DFT results

## Zr3Ru2Cu in P4/mmm
optB88-vdW results
density of states within about 0.2 eV of the Fermi level: 0.635 states/eV per atom

## HfGeO4 in Cmmm, #65
r2SCAN meta-GGA results
remark: doubtful: two programs disagree under PBEsol
refractive index at 193 nm: 2.849

## L10 FeNi2Ga in I4/mmm, #139
DFT (PBEsol) results
lowest optical phonon at the zone centre (negative if imaginary): 193.4 cm⁻¹

## Sc4PtAu2Ga in R-3m, #166, lattice fixed to that of Sc4PtCu2Ga
DFT (PBEsol) results
elastic constant C33: 259.1 GPa
elastic constant C44: 42.14 GPa
Poisson's ratio (Hill average): 0.361
longitudinal speed of sound in a polycrystal: 4.627 km/s
transverse speed of sound in a polycrystal: 2.155 km/s
elastic Debye temperature: 280.2 K

## ordered Ca2IrPtAl0.5Ga0.5 in C2, #5
HISS results
calculated band gap: 0.00 eV

## YWAs3 in P21/m, -1.5% biaxial strain in the (001) plane
DFT (PBEsol) results
energy relative to the unstrained cell: 2.268 meV/atom
mean in-plane stress, positive in tension: -0.766 GPa

## Ba5TaSb3O15 in P3m1, #156
r2SCAN meta-GGA results
hole mass (harmonic mean over directions): 1.552 m_e

## Be2Cd3SSe4 in I-4m2, -1.5% biaxial strain in the (001) plane
DFT (PBEsol) results
hole mass (harmonic mean over directions): 0.260 m_e
energy relative to the unstrained cell: 2.446 meV/atom
mean in-plane stress, positive in tension: -1.081 GPa

## CrVNbN3 in I4mm
DFT (PBEsol) results
remark: doubtful
volume: 9.3 Å³/atom

## Co6BSnPb in P4/nmm, #129
r2SCAN meta-GGA results
magnetic moment: 0.81 μB/atom

## ordered ZnTe0.25S0.25Se0.5 in Pm, #6, 46% unlike-species pairs, Pm ordering
PET-OMat-S (machine-learned potential) results
energy relative to the Pm order with 62% unlike pairs: -4.236 meV/atom

## ordered FeS0.25Te0.75 in P4mm, #99, biaxially strained by +4.5% in the (001) plane, cell otherwise fixed
rev-vdW-DF2 results
density of states within about 0.2 eV of the Fermi level: 0.809 states/eV per atom
spin polarisation near the Fermi level: 14.30 %
largest spin moment on one atom: 1.948 μB
magnetocrystalline anisotropy (positive for an easy axis): 0.032 meV/atom
magnetocrystalline anisotropy per volume (positive for an easy axis): 0.236 MJ/m³
orbital moment of the most magnetic element: 0.050 μB